{"compound": "CSc2", "space_group": "Fd-3m, #227", "method": "r2SCAN meta-GGA", "reflectivity at 450 nm [%]": 23, "reflectivity at 550 nm [%]": 48, "reflectivity at 633 nm [%]": 51, "reflectivity at 650 nm [%]": 50}